Simulation summary

crystal  space group  system  method  remark  result
tantalum disilicide  P6_222  unsupported 1.2-nm-thick nanosheet with (10-10) faces, made, atomic layers: 17, termination: Si on both faces, as-cut spacing to next Si layer: 0.66 Å, temperature: 300 K, transport direction: [0001]  r²SCAN  not checked against measurements  ballistic conductance per width 5.71 G₀/nm; ballistic conductance per cross-sectional area 0.370 ×10¹⁵ S/m²; ratio to the bulk's ballistic conductance per area 1.11; ratio to the bulk's conductivity (at the same constant relaxation time) 0.369
tantalum nitride  P-6m2  unsupported 0.72-nm-thick nanosheet with (0001) faces, made, 5 atomic planes, Ta termination on each side, ordered H adsorption on the top surface at 6.7 atoms nm⁻², [11-20] transport at 300 K  PBEsol + non-self-consistent spin-orbit coupling on rescaled r2SCAN geometries  not checked against measurements; functionals differ widely on its moments  ballistic conductance per width 4.40 G₀/nm; ballistic conductance per cross-sectional area 0.474 ×10¹⁵ S/m²; ratio to the bulk's ballistic conductance per area 25.0; ratio to the bulk's conductivity (at the same constant relaxation time) 23.7; ratio to the clean film's ballistic conductance (along the same crystal direction) 0.539
osmium  P6_3/mmc  unsupported 0.65-nm-thick nanosheet with (0001) faces, made, 3 layers of atoms, upper face decorated with ordered nitrogen adatoms (7.7 nm⁻²), J ∥ [1-100], T = 300 K  r²SCAN  not checked against measurements  ballistic conductance per width 10.6 G₀/nm; ballistic conductance per cross-sectional area 1.27 ×10¹⁵ S/m²; ratio to the bulk's ballistic conductance per area 1.13; ratio to the bulk's conductivity (at the same constant relaxation time) 0.684; ratio to the clean film's ballistic conductance (along the same crystal direction) 0.876
niobium arsenide  I4_1md  unsupported 2.95-nm-thick nanosheet with (001) faces, made, asymmetric slab of 20 atomic layers, ordered F adlayer (8.3 atoms/nm²) on the Nb-terminated top surface, 300 K, transport along the lower-conductivity in-plane <100> direction  RPBE on rescaled r2SCAN geometries  not checked against measurements  ballistic conductance per width 5.45 G₀/nm; ballistic conductance per cross-sectional area 0.142 ×10¹⁵ S/m²; ratio to the bulk's ballistic conductance per area 2.66; ratio to the bulk's conductivity (at the same constant relaxation time) 1.78; ratio to the clean film's ballistic conductance (along the same crystal direction) 0.715
platinum  Fm-3m  unsupported 0.68-nm-thick nanosheet with (111) faces, made, 3 layers of atoms, upper face decorated with ordered fluorine adatoms (7.5 nm⁻²), J ∥ [10-1], T = 300 K  GGA-PBEsol  not checked against measurements  ballistic conductance per width 13.1 G₀/nm; ballistic conductance per cross-sectional area 1.49 ×10¹⁵ S/m²; ratio to the bulk's ballistic conductance per area 0.699; ratio to the bulk's conductivity (at the same constant relaxation time) 0.583; ratio to the clean film's ballistic conductance (along the same crystal direction) 0.781
Pd2Al3  P-3m1  free-standing 0.84 nm thick (11-20) film, 4 atomic layers, 300 K, current along [1-100]  r²SCAN  not checked against measurements  ballistic conductance per width 6.66 G₀/nm; ballistic conductance per cross-sectional area 0.611 ×10¹⁵ S/m²; ratio to the bulk's ballistic conductance per area 1.12; ratio to the bulk's conductivity (at the same constant relaxation time) 0.738
tungsten carbide  P-6m2  unsupported 1.28-nm-thick nanosheet with (0001) faces, made, 9 atomic planes, W termination on each side, ordered F adsorption on the top surface at 6.8 atoms nm⁻², [1-100] transport at 300 K  PBEsol on rescaled r2SCAN geometries  not checked against measurements  ballistic conductance per width 6.18 G₀/nm; ballistic conductance per cross-sectional area 0.376 ×10¹⁵ S/m²; ratio to the bulk's ballistic conductance per area 1.24; ratio to the bulk's conductivity (at the same constant relaxation time) 1.11; ratio to the clean film's ballistic conductance (along the same crystal direction) 0.885
ScAl  Pm-3m  free-standing 1.07 nm thick (111) film, 11 atomic layers, both faces Al-terminated, 300 K, current along [1-21]  RPBE on rescaled r2SCAN geometries  not checked against measurements  ballistic conductance per width 4.79 G₀/nm; ballistic conductance per cross-sectional area 0.343 ×10¹⁵ S/m²; ratio to the bulk's ballistic conductance per area 0.893; ratio to the bulk's conductivity (at the same constant relaxation time) 0.522
AuAl2  Fm-3m  free-standing 1.04 nm thick (111) film, 9 atomic layers, both faces Al-terminated and cut 0.87 Å above the next Au layer, 300 K, current along [10-1]  RPBE on rescaled r2SCAN geometries  not checked against measurements  ballistic conductance per width (Fermi level shifted by -0.2 eV) 9.72 G₀/nm; ballistic conductance per width (Fermi level shifted by -0.1 eV) 8.93 G₀/nm; ballistic conductance per width (Fermi level shifted by +0.1 eV) 9.33 G₀/nm; ballistic conductance per width (Fermi level shifted by +0.2 eV) 7.84 G₀/nm
triniobium aluminide  Pm-3n  unsupported 1.24-nm-thick nanosheet with (100) faces, made, 9 atomic layers thick, two Al/Nb-terminated surfaces, T = 300 K, current parallel to the more resistive in-plane <100> axis  RPBE on rescaled r2SCAN geometries  not checked against measurements; functionals differ widely on its moments  ballistic conductance per width 8.00 G₀/nm; ballistic conductance per cross-sectional area 0.498 ×10¹⁵ S/m²; ratio to the bulk's ballistic conductance per area 0.518; ratio to the bulk's conductivity (at the same constant relaxation time) 0.399
PtAl intermetallic  P2_13  unsupported 1.22-nm-thick nanosheet with (100) faces, made, 10 at. layers, each face Al/Pt-term. and cut 0.92 Å above next Al/Pt layer, ordered Cl(ads) on top face, 4.2 at./nm², T = 300 K, I ∥ higher-conductance in-plane <100>  RPBE on rescaled r2SCAN geometries  not checked against measurements  ballistic conductance per width (Fermi level shifted by -0.2 eV) 5.80 G₀/nm; ballistic conductance per width (Fermi level shifted by -0.1 eV) 3.94 G₀/nm; ballistic conductance per width (Fermi level shifted by +0.1 eV) 4.84 G₀/nm; ballistic conductance per width (Fermi level shifted by +0.2 eV) 5.09 G₀/nm
ditungsten nitride  I4_1/amd  unsupported 0.38-nm-thick nanosheet with (101) faces, made, 6-atomic-layer slab, W-terminated on both sides, each cut 0.94 Å above the next N/W layer, transport along [010] at 300 K  r²SCAN  not checked against measurements  ballistic conductance per width (Fermi level shifted by -0.2 eV) 3.03 G₀/nm; ballistic conductance per width (Fermi level shifted by -0.1 eV) 2.83 G₀/nm; ballistic conductance per width (Fermi level shifted by +0.1 eV) 3.19 G₀/nm; ballistic conductance per width (Fermi level shifted by +0.2 eV) 3.26 G₀/nm
niobium phosphide  I4_1md  unsupported 1.84-nm-thick nanosheet with (100) faces, made, at 300 K, for charge transport in the [010] direction in a slab of 11 atomic planes  r²SCAN  not checked against measurements; magnetic here, unlike the bulk, perhaps spuriously; functionals differ widely on its moments; very sensitive to the Fermi level  ballistic conductance per width 3.94 G₀/nm; ballistic conductance per cross-sectional area 0.166 ×10¹⁵ S/m²; ratio to the bulk's ballistic conductance per area 2.75; ratio to the bulk's conductivity (at the same constant relaxation time) 1.36; share of the ballistic conductance in the majority spin channel 51 %
copper  Fm-3m  unsupported 1.14-nm-thick nanosheet with (110) faces, made, 9 layers of atoms, upper face decorated with ordered chlorine adatoms (5.5 nm⁻²), J ∥ [001], T = 300 K  r²SCAN  not checked against measurements  ballistic conductance per width (Fermi level shifted by -0.2 eV) 10.7 G₀/nm; ballistic conductance per width (Fermi level shifted by -0.1 eV) 11.1 G₀/nm; ballistic conductance per width (Fermi level shifted by +0.1 eV) 11.7 G₀/nm; ballistic conductance per width (Fermi level shifted by +0.2 eV) 11.5 G₀/nm
Cu3Al  Pmmn  free-standing 0.63 nm thick (100) film, with the a axis shorter than b, 3 atomic layers, 300 K, current along [001]  PBEsol on rescaled r2SCAN geometries  not checked against measurements  ballistic conductance per width (Fermi level shifted by -0.2 eV) 8.20 G₀/nm; ballistic conductance per width (Fermi level shifted by -0.1 eV) 8.25 G₀/nm; ballistic conductance per width (Fermi level shifted by +0.1 eV) 7.79 G₀/nm; ballistic conductance per width (Fermi level shifted by +0.2 eV) 7.85 G₀/nm
ZrSi2  Cmcm  free-standing 3.22 nm thick (010) film, 21 atomic layers, both faces Si-terminated and cut 2.14 Å above the next Zr layer, 300 K, current along [001]  r²SCAN  not checked against measurements  ballistic conductance per width (Fermi level shifted by -0.2 eV) 17.3 G₀/nm; ballistic conductance per width (Fermi level shifted by -0.1 eV) 17.0 G₀/nm; ballistic conductance per width (Fermi level shifted by +0.1 eV) 16.9 G₀/nm; ballistic conductance per width (Fermi level shifted by +0.2 eV) 17.4 G₀/nm
cobalt  P6_3/mmc  unsupported 0.79-nm-thick nanosheet with (0001) faces, made, 4 layers of atoms, upper face decorated with ordered fluorine adatoms (9.6 nm⁻²), J ∥ [1-100], T = 300 K  GGA-PBEsol  not checked against measurements; a lower magnetic state may have been missed  ballistic conductance per width 11.1 G₀/nm; ballistic conductance per cross-sectional area 1.08 ×10¹⁵ S/m²; ratio to the bulk's ballistic conductance per area 0.997; ratio to the bulk's conductivity (at the same constant relaxation time) 0.957; share of the ballistic conductance in the majority spin channel 41 %; ratio to the clean film's ballistic conductance (along the same crystal direction) 0.900
OsAl intermetallic  Pm-3m  unsupported 1.06-nm-thick nanosheet with (110) faces, made, at 300 K, for charge transport in the [1-10] direction in a slab of 5 atomic planes  PBEsol + non-self-consistent spin-orbit coupling on rescaled r2SCAN geometries  not checked against measurements  ballistic conductance per width 11.0 G₀/nm; ballistic conductance per cross-sectional area 0.806 ×10¹⁵ S/m²; ratio to the bulk's ballistic conductance per area 0.645; ratio to the bulk's conductivity (at the same constant relaxation time) 0.476
copper dialuminide  I4/mcm  unsupported 1.1-nm-thick nanosheet with (100) faces, made, atomic layers: 11, termination: Al on both faces, as-cut spacing to next Al layer: 1.09 Å, adsorbate: ordered H on top face, coverage: 3.5 atoms/nm², temperature: 300 K, transport direction: [010]  RPBE on rescaled r2SCAN geometries  not checked against measurements; partly reconstructed from the ideal cut  ballistic conductance per width (Fermi level shifted by -0.2 eV) 10.1 G₀/nm; ballistic conductance per width (Fermi level shifted by -0.1 eV) 10.1 G₀/nm; ballistic conductance per width (Fermi level shifted by +0.1 eV) 9.30 G₀/nm; ballistic conductance per width (Fermi level shifted by +0.2 eV) 9.09 G₀/nm
titanium aluminide  P4/mmm  unsupported 3.01-nm-thick nanosheet with (111) faces, made, 13-atomic-layer film at 300 K, current flow parallel to [1-10], indexed in the four-atom cell setting  PBEsol on rescaled r2SCAN geometries  not checked against measurements; functionals differ widely on its moments  ballistic conductance per width 23.0 G₀/nm; ballistic conductance per cross-sectional area 0.597 ×10¹⁵ S/m²; ratio to the bulk's ballistic conductance per area 0.672; ratio to the bulk's conductivity (at the same constant relaxation time) 0.485; share of the ballistic conductance in the majority spin channel 48 %
Al2Sc  Fd-3m  free-standing 1.96 nm thick (111) film, 17 atomic layers, both faces Al-terminated and cut 1.64 Å above the next Sc layer, 300 K, current along [10-1]  PBEsol on rescaled r2SCAN geometries  not checked against measurements  ballistic conductance per width 10.7 G₀/nm; ballistic conductance per cross-sectional area 0.425 ×10¹⁵ S/m²; ratio to the bulk's ballistic conductance per area 0.781; ratio to the bulk's conductivity (at the same constant relaxation time) 0.657
trimolybdenum silicide  Pm-3n  unsupported 0.74-nm-thick nanosheet with (111) faces, made, thickness 11 atomic layers, two Si-terminated surfaces, T = 300 K, I ∥ [1-21]  PBEsol on rescaled r2SCAN geometries  not checked against measurements  ballistic conductance per width 3.25 G₀/nm; ballistic conductance per cross-sectional area 0.342 ×10¹⁵ S/m²; ratio to the bulk's ballistic conductance per area 0.437; ratio to the bulk's conductivity (at the same constant relaxation time) 0.112
Ru  P63/mmc  free-standing 1.17 nm thick (10-10) film, 10 atomic layers, both faces Ru-terminated and cut 0.78 Å above the next layer, with 8.7 H atoms/nm² adsorbed in an ordered layer on the top face, 300 K, current along [0001]  PBEsol on rescaled r2SCAN geometries  not checked against measurements; functionals differ widely on its moments  ballistic conductance per width (Fermi level shifted by -0.2 eV) 13.9 G₀/nm; ballistic conductance per width (Fermi level shifted by -0.1 eV) 15.2 G₀/nm; ballistic conductance per width (Fermi level shifted by +0.1 eV) 14.4 G₀/nm; ballistic conductance per width (Fermi level shifted by +0.2 eV) 14.9 G₀/nm
titanium  P6_3/mmc  unsupported 3.01-nm-thick nanosheet with (0001) faces, made, at 300 K, for charge transport in the [1-100] direction in a slab of 13 atomic planes  PBEsol on rescaled r2SCAN geometries  not checked against measurements; functionals differ widely on its moments  ballistic conductance per width 27.9 G₀/nm; ballistic conductance per cross-sectional area 0.727 ×10¹⁵ S/m²; ratio to the bulk's ballistic conductance per area 1.15; ratio to the bulk's conductivity (at the same constant relaxation time) 0.975; share of the ballistic conductance in the majority spin channel 50 %